{"formula": "gaseous Pt(CO)3(NMe3)⁺", "case": "doublet, cation of: tricarbonyl(trimethylamine)platinum", "xc": "ωB97X-D3(BJ)", "shortest Pt–C bond length (central atom to ligand) [angstrom]": 1.966, "center-to-ligand d_max(Pt–C) [angstrom]": 2.004, "Pt–N interatomic distance [angstrom]": 2.234, "θ_min(C–Pt–C) [°]": 94, "largest ∠C–Pt–C [°]": 150, "narrowest C–Pt–N angle [°]": 92}